Computed values

SiC (carborundum) (F-43m), (111) coherent twin boundary, rotation twin, in-plane biaxial strain of −2%, repeat distance 36 Å along the normal by HSE06 on r2SCAN geometries (remark: not checked against measurements; a shift away from the gap comes only from the repetition; not converged with the faults' spacing) → computed BGN -0.057 eV, ΔE_VBM (E_VBM minus that of the perfect crystal) 0.017 eV, ΔEc relative to the perfect crystal (positive = higher in energy) 0.074 eV
BeO (beryllium monoxide) (P63mc), cubic stacking inclusion, four layers thick, on (0001), both interfaces combined, period 52 Å by r2SCAN (remark: not checked against measurements) → computed BGN 0.550 eV, ΔE_VBM (E_VBM minus that of the perfect crystal) 0.105 eV, ΔEc relative to the perfect crystal (positive = higher in energy) -0.445 eV
ZnS (zinc monosulfide) (P63mc), cubic stacking inclusion, four layers thick, on (0001), both interfaces combined, period 56 Å by r2SCAN (remark: not checked against measurements; a shift away from the gap comes only from the repetition) → computed BGN 0.025 eV, ΔE_VBM (E_VBM minus that of the perfect crystal) -0.001 eV, ΔEc relative to the perfect crystal (positive = higher in energy) -0.026 eV
GaP (gallium monophosphide) (F-43m), twinned slab bounded by two (111) twin boundaries three interplanar spacings apart, both interfaces combined, period 57 Å by TASK on r2SCAN geometries (remark: not checked against measurements) → computed BGN 0.020 eV, ΔE_VBM (E_VBM minus that of the perfect crystal) 0.015 eV, ΔEc relative to the perfect crystal (positive = higher in energy) -0.005 eV
AlN (P63mc), inclusion of four cubically stacked layers on (0001), both faces together, repeated every 55 Å by r2SCAN (remark: not checked against measurements) → computed BGN 1.033 eV, ΔE_VBM (E_VBM minus that of the perfect crystal) 0.189 eV, ΔEc relative to the perfect crystal (positive = higher in energy) -0.844 eV
InN (indium mononitride) (P63mc), (0001) I1 intrinsic stacking fault, 2% in-plane biaxial tension (strain), periodic images 48 Å apart by TASK on r2SCAN geometries (remark: not checked against measurements) → computed BGN 0.029 eV, ΔE_VBM (E_VBM minus that of the perfect crystal) 0.007 eV, ΔEc relative to the perfect crystal (positive = higher in energy) -0.023 eV
AlSb (aluminium antimonide) (F-43m), hexagonal stacking inclusion, four layers thick, on (111), both interfaces combined, period 57 Å by TASK on r2SCAN geometries (remark: not checked against measurements; a shift away from the gap comes only from the repetition) → computed BGN 0.026 eV, ΔE_VBM (E_VBM minus that of the perfect crystal) 0.047 eV, ΔEc relative to the perfect crystal (positive = higher in energy) 0.021 eV
GaAs (gallium monoarsenide) (F-43m), (110) antiphase boundary, laterally shifted from the ideal geometry, under 2% biaxial tension in the fault plane, 30 Å between periodic faults by HSE06 on r2SCAN geometries (remark: not checked against measurements) → computed BGN 0.252 eV, ΔE_VBM (E_VBM minus that of the perfect crystal) 0.250 eV, ΔEc relative to the perfect crystal (positive = higher in energy) -0.002 eV, computed energy gap Eg of the pristine crystal (no fault) 0.939 eV
InAs (indium monoarsenide) (F-43m), intrinsic stacking fault (ISF) on (111), 2% in-plane biaxial tension (strain), periodic images 49 Å apart by HSE06 on r2SCAN geometries (remark: not checked against measurements; the cell has little or no gap) → computed BGN 0.045 eV, ΔE_VBM (E_VBM minus that of the perfect crystal) 0.039 eV, ΔEc relative to the perfect crystal (positive = higher in energy) -0.006 eV, computed energy gap Eg of the pristine crystal (no fault) 0.157 eV
InP (indium monophosphide) (P63mc), (0001) I1 intrinsic stacking fault, periodic images 51 Å apart by r2SCAN (remark: not checked against measurements; a shift away from the gap comes only from the repetition) → computed BGN 0.006 eV, ΔE_VBM (E_VBM minus that of the perfect crystal) -0.002 eV, ΔEc relative to the perfect crystal (positive = higher in energy) -0.008 eV
Si (elemental silicon) (P63/mmc), (0001) I1 intrinsic stacking fault, periodic images 48 Å apart by TASK on r2SCAN geometries (remark: not checked against measurements; a shift away from the gap comes only from the repetition) → computed BGN -0.014 eV, ΔE_VBM (E_VBM minus that of the perfect crystal) -0.014 eV, ΔEc relative to the perfect crystal (positive = higher in energy) 0.000 eV
InSb (indium monoantimonide) (F-43m), (111) coherent twin boundary, ortho-twin, ε⊥ = −3%, work term at constant σ⊥ included, boundary spacing 36 Å by HSE06 on r2SCAN geometries (remark: not checked against measurements; a shift away from the gap comes only from the repetition) → computed BGN -0.008 eV, ΔE_VBM (E_VBM minus that of the perfect crystal) -0.002 eV, ΔEc relative to the perfect crystal (positive = higher in energy) 0.006 eV